LDA run on BaCaZn2Ga2 (P-3m1), substitutional cadmium impurity at the gallium site, substitution level 1/8 finished: density of states within about 0.4 eV of the Fermi level = 0.542 states/eV per atom
OFR2 run on 6H-BaRuO3 finished: density of states within about 0.4 eV of the Fermi level = 0.664 states/eV per atom